{"formula": "niccolite (NiAs)", "case": "(112̄0) slab, film 5.4 angstroms in thickness", "xc": "DFT-LDA", "electronic DOS in a window of about ±0.4 eV centered on the Fermi energy [states/eV per atom]": 0.647}
{"formula": "TaNbCN", "sg": "P3m1", "xc": "DFT (PBEsol)", "electronic DOS in a window of about ±0.4 eV centered on the Fermi energy [states/eV per atom]": 0.503}